Ruddlesden-Popper SrGd2Al2O7, neutral O monovacancy (VO) (site 2 of 3), periodic cell with 48 atoms / DFT (PBEsol) / net spin moment of the cell: 56 μB / largest spin moment on one atom: 6.899 μB
chalcopyrite copper aluminum sulfide, Hg substitutional on Cu (HgCu), Hg doping level: 6.25% / SOGGA (remark: doubtful: the moment doesn't fit the electron count, so bands are partly filled on this k-mesh) / net spin moment of the cell: 0.749 μB / largest spin moment on one atom: 0.209 μB
Ga2Al2P3Sb in P3m1, neutral Sb vacancy, 32-atom cell / r2SCAN+D4 (remark: doubtful: the moment doesn't fit the electron count, so bands are partly filled on this k-mesh) / net spin moment of the cell: 0.556 μB / largest spin moment on one atom: 0.059 μB
MgAcReO6 in P312, No. 149, neutral Re interstitial (Re_i), periodic cell with 27 atoms / PBEsol+SOC (remark: doubtful: the moment doesn't fit the electron count, so bands are partly filled on this k-mesh) / net spin moment of the cell: 0.895 μB / largest spin moment on one atom: 0.603 μB / largest orbital moment on one atom, in size: 0.096 μB